With r²SCAN and r²SCAN+rVV10, we obtain for SnP2O6F2 (P-3, #147) a highest polar longitudinal frequency of 1248 cm-1.
With r²SCAN+rVV10 and r²SCAN, we obtain for Ca4Se3S (P4/mmm, #123) a strongest infrared line of 199 cm-1, a strongest infrared line's intensity of 850 km/mol, a total infrared intensity of 2702 km/mol and a highest polar longitudinal frequency of 313 cm-1.
Calculations on hole transport in huntite-type ErAl3(BO3)4 with HSE06 (remark: The holes are so heavy that they may hop rather than move in bands, which the calculation assumes) yield a Seebeck coefficient at 600 K (doping 1e+18 per cm³) of 932 μV/K, a Seebeck coefficient at 600 K (doping 1e+19 per cm³) of 734 μV/K, a Seebeck coefficient at 600 K (doping 1e+20 per cm³) of 536 μV/K and a Seebeck coefficient at 600 K (doping 1e+21 per cm³) of 341 μV/K.
Calculations on CaBi6O4(PO4)4 (P-1) with r²SCAN yield a rms displacement along one axis at 298 K (Ca) of 0.114 Å, a rms displacement along one axis at 298 K (Bi) of 0.087 Å, a rms displacement along one axis at 298 K (P) of 0.076 Å and a rms displacement along one axis at 298 K (O) of 0.103 Å.